{"formula": "Cu₃Ba₂O₄Br₂", "sg": "Fmmm", "case": "Sb(Cu) defect (site 1 of 2), 1 out of 9", "xc": "PBEsol", "remark": "doubtful", "substitution energy [eV]": -1.79}
{"formula": "Ge₂MnSe₄", "sg": "R3̄m", "case": "Ta(Mn) defect, 1 out of 4", "xc": "PBEsol", "remark": "doubtful: it includes the strain energy of another functional's geometry", "substitution energy [eV]": -0.28}